Calculated properties

With DFT-PBEsol, we obtain for Ge3N4 (space group P6_3/m, no. 176) (β-Si3N4-type structure, in tension along [2-1-10], other stresses relaxed) a Cauchy stress at 15% tensile strain of 31.4 GPa, a Cauchy stress at 16.2% tensile strain of 33.2 GPa and a Cauchy stress at 16.9% tensile strain of 33.5 GPa.